- cuprous oxide (space group Pn3̄m), chlorine dopant on an oxygen site complexed with a zinc dopant on a copper site (Cl(O)–Zn(Cu)), defect charge of 0: DFT (r2SCAN) q_Bader(Cu) averaged over 2 atoms 1.8 Å from the defect center 0.34 e, q_Bader(Cu) for one atom 2.4 Å from the defect center 0.44 e, q_Bader(Cu) for one atom 3.3 Å from the defect center 0.55 e, q_Bader(Cu) averaged over 2 atoms 3.4 Å from the defect center 0.56 e, q_Bader(Cu) for one atom 3.5 Å from the defect center 0.56 e, q_Bader(O) for one atom 3.5 Å from the defect center -1.14 e
- polar orthorhombic (Pca21) HfO2 with La on 3.12% of the cation sites, Y on 3.12% of the cation sites and compensating vacancies on 1.56% of the O sites, stress-free, one quasi-random Hf30LaYO63 cell, uniform polarization reversal with oxygen crossing the cation planes, through Pbcm: r2SCAN+rVV10 (remark: this method missed its lab check; real films switch at far lower fields) intrinsic coercive field from the maximum slope of the switching path, forward 17.9 MV/cm, Ec,int from the path's maximum slope, backward direction 18.0 MV/cm
- polar o-Hf₀.₅Zr₀.₅O₂ with 12.5% of the cations replaced by Sc and 3.12% of the O sites left vacant as compensation, biaxially strained (0%) (111) film, single Hf₁₄Zr₁₄Sc₄O₆₂ SQS, coherent polarization reversal through the tetragonal structure: r2SCAN+rVV10 (remark: not checked against measurements) ΔEsw (switching barrier) 26.4 meV per formula unit, energy of the switched state relative to the initial state, with the dopant sites unchanged 7.3 meV per formula unit, ferroelectric polarization Ps along c, half of the total reversal 2P_s 41.6 μC/cm², out-of-plane spontaneous polarization 24.2 μC/cm²
- gas-phase conversion of Mo(CH₃O)₂Cl₂ to Mo(CH₃O)₃Cl via protonolysis by CH₃OH with release of HCl: ωB97X-D3(BJ) R_Mo–Cl (reacting bond in reactant 1) 2.28 angstrom, Mayer bond index for the Mo-Cl bond that reacts in the first reactant 1.02, first reactant's Hirshfeld charge on molybdenum 0.74 e, R_H–O (reacting bond in reactant 2) 0.96 angstrom, Mayer bond order of the reacting H-O bond in the second reactant 0.98
- H-terminated Si(100)-(2×1) (initially one H per dimer atom) with 3.4 H atoms per nm² replaced by I, recoil ejection of SiI from the surface, kick along the outward normal to the group SiI as a whole, which has 3 Si-Si bonds to the surface and whose Si lies 2.27 Å below the highest atom, 1.18 nm² cell at 0 K, one trajectory after a recoil of 31.27 eV, the departing fragment being the kicked atoms with any ligands that hung on them, less any that have broken away: r2SCAN molecular dynamics kinetic energy associated with the fragment's normal velocity at 62.62 fs 21.84 eV, kinetic energy associated with the fragment's normal velocity at 72.15 fs 21.12 eV, kinetic energy associated with the fragment's normal velocity at 140.83 fs 0.59 eV
- free-standing Hf₀.₅Zr₀.₅O₂ slab (parent phase: tetragonal P42/nmc, orientation: (101), cation layers: 6), indexed on a 3.6 × 3.6 × 5.2 Å cell, Hf and Zr in alternate planes, 1×2 cell, bare, doped with 2 La for Hf and 1 O vacancy per 90 Å² cell, dopants in the outermost cation layer at the face with the lower vacuum level before doping: PBEsol on r2SCAN+rVV10 geometries (remark: not checked against measurements) solution energy E_sol of La from hexagonal La₂O₃, with release of monoclinic HfO₂ -1.481 eV per La, change in vacuum level difference upon doping (initially higher-E_vac face minus initially lower-E_vac face) 0.64 eV
- Ge–H bond of Ge(GeH₃)₃–H, a germanium cluster model, cleaved by OH⁻ with N(CH₃)₄⁺ in water, with 3 additional explicit waters, etchant as a preformed complex at 1 M, direct adduct-free alternative to the lowest pathway located: ωB97M-V/C-PCM//B3LYP-D4 (remark: this method missed its lab check; ωB97M-V's barriers for Ge and SiGe are far above those from measured etch rates) Gibbs free energy barrier at 25 °C (largest rise from the reactants or any preceding minimum) 122.6 kJ mol⁻¹
- luzonite Ga3AlAs4 (space group P-43m), Mg on Ga's site, an ordered alloy: r2SCAN with HSE06 band edges (remark: this method missed its lab check) maximum stable charge state 0.00 e, lowest thermodynamically stable charge state -1 e